Computed values

Q: What does WC give for In5GaAs3P3 in Pm (remark: doubtful: it includes the strain energy of another functional's geometry)?
A: The energy of mixing from In5GaP6 and In5GaAs6 in the Pm structure is 5.692 meV/atom.